We ran r2SCAN+rVV10+SOC on ordered Zr4Hf0.5Ti0.5Ga [I4/mmm, no. 139] (remark: doubtful: it includes the strain energy of another functional's geometry) and found that its energy of mixing ΔE_mix (reference states: Zr4TiGa and Zr4HfGa, both in space group P4/mmm) is 1.749 meV atom⁻¹.